{"formula": "Pt₂PdNiGe₄", "sg": "Pm", "xc": "PET-OMat-S (machine-learned potential)", "ΔEf [eV/atom]": -0.4}